Computed values

We ran r²SCAN on the (010) monoclinic Zn2SnGeN4 surface (Pc) and found that its surface energy is 1.74 J/m².
We ran r²SCAN on the (110) cubic Mg2PdIn surface (F-43m) and found that its surface energy is 0.74 J/m².
When the (213) tetragonal Cu2BeGeSe4 surface (I-4) is calculated with r²SCAN (remark: may be polar), the surface energy is 0.53 J/m².
We ran r²SCAN on the (010) orthorhombic Sr2SiO4 surface and found that its surface energy is 0.93 J/m².
We ran r2SCAN+rVV10 on the (101) surface of Bi3Te2Se2 (C2/m) and found that its surface energy is 0.35 J/m².
When the (131) orthorhombic Ca2Au3In5 surface (Cmc21) is calculated with r2SCAN+rVV10, the surface energy is 1.03 J/m².
When the (11-20) rhombohedral Bi3InS6 surface (R3m) is calculated with r2SCAN+rVV10, the surface energy is 0.61 J/m².
When the (11-1) wolframite-type MnMoO4 surface (P2/c) is calculated with r2SCAN+U, the surface energy is 0.69 J/m².